{"formula": "tantalum digermanide", "sg": "P3_212, #153", "case": "antimony incorporated on the germanium sublattice, 1 out of 18", "xc": "HSE12s", "electronic density of states near the Fermi level (within about 0.4 eV) [states/eV per atom]": 0.265}
{"formula": "MgCd3Hg2Te6", "sg": "P1", "case": "Zn substituting for Hg (site 1 of 2), 1 in 4", "xc": "HSE06", "remark": "doubtful: it includes the strain energy of another functional's geometry", "energy of substitution [eV]": -0.60}